{"formula": "Al3As2Bi", "sg": "Imm2", "xc": "MACE-MPA-0+D3(BJ) (machine-learned potential)", "bulk modulus [GPa]": 70}
{"formula": "W3Cu2", "sg": "I4/mmm", "xc": "r2SCAN+SOC", "ΔEf [eV atom⁻¹]": 0.4}
{"formula": "Mg2HgZn2Se5", "sg": "I-4m2", "xc": "PBEsol", "calculated electronic band gap [eV]": 0.9}
{"formula": "CdNiSnSe4", "sg": "I-4", "xc": "r2SCAN", "remark": "not the ground state; doubtful: the run may have ended in a false, metastable or unconverged electronic or spin state", "DOS near EF (about ±0.2 eV) [states/eV per atom]": 0.532, "spin polarisation near the Fermi level [%]": -99.80}